At the r2SCAN level, an O atom (bonded to 1 In, 1 Ga and 2 Zn; 3.95 Å from the defect) at interstitial H (charge +1; as a hydroxyl; nearest metals Zn at 2.5 Å, In at 2.6 Å, Zn at 2.6 Å, In at 2.8 Å and In at 3.0 Å) in underdense amorphous InGaZnO4 of density 4.75 g/cm³ (remark: such values missed their lab check; a learned potential made the glass) shows a NQCC C_Q for ¹⁷O of 2.68 MHz and an asymmetry parameter of the nuclear quadrupole interaction of 0.40.